{"compound": "CdMgO₈Zn₆", "space_group": "Cm", "system": "+1% biaxial strain in the (001) plane", "method": "PBE+D4", "theoretical min. direct gap [eV]": 0.809}
{"compound": "HfO₈Ti₂Zr", "space_group": "C222", "system": "+1.5% biaxial strain in the (001) plane", "method": "PET-MAD-S 1.6 (machine-learned potential)", "V/N [Å³ per atom]": 12.9}
{"compound": "TaTi", "space_group": "P4/mmm", "method": "PBE", "ΔH_f [eV per atom]": 0.12}
{"compound": "Ge₃La₂Ni₄Zn₃", "space_group": "P6/mmm", "system": "+1.2% biaxial strain in the (0001) plane", "method": "PBE", "D(E) averaged from about 0.4 eV below to about 0.4 eV above E_F [states/eV per atom]": 0.561}
{"compound": "Hf₃Se₇TeZr", "system": "two-dimensional (2D) nanosheet, +2.4% biaxial strain in its plane", "method": "PBE", "IP [eV]": 5.21}
{"compound": "HfGeSiN4", "space_group": "Cm", "method": "PBEsol", "theoretical energy band gap [eV]": 1.53}
{"compound": "strontiofluorite (F₂Sr)", "system": "-0.8% biaxial strain in the (110) plane", "method": "GW (G₀W₀@PBE)", "theoretical energy band gap [eV]": 10.20}
{"compound": "Ba₂CsI₂P", "space_group": "P-6m2", "system": "+1.12% shear strain between [0001] and [11-20]", "method": "GW (G₀W₀@PBEsol)", "theoretical min. direct gap [eV]": 2.209}